Computed values

crystal  space group  system  functional  remark  electron affinity (EA) [eV]  experimental value
Rb2TeAt6  I4/m, tetragonal  (101) surface plane, 13.5 Å slab  DFT-r2SCAN  -  4.33  -
Rb2PdH2  I4/mmm, tetragonal  (001) surface plane, 6.3 Å slab  DFT-PBEsol  -  0.84  -
GaAl4N5  Immm, orthorhombic  (001) surface plane, 21.7 Å slab  DFT-PBEsol  -  3.41  -
Al2S3  -  Zn(Al) (6-fold site) in a sheet, 1 out of 8  r2SCAN+rVV10  doubtful  6.72  -
LaScO3  P-6m2, hexagonal  (11-20) surface plane, 14.8 Å slab  DFT-PBEsol  -  4.13  -
InGa3N2Sb2  Cm, monoclinic  (010) surface plane, 3.8 Å slab  DFT-r2SCAN  -  3.17  -
theta-Al2O3  C2/m  (100) surface, 22.9 Å film  DFT (LDA)  -  2.67  Al2O3 (phase not stated): electron affinity = 1.92 eV
In3BAs2Sb2  Cm  (010) surface, 4.2 Å film  DFT-HSE06  -  3.62  -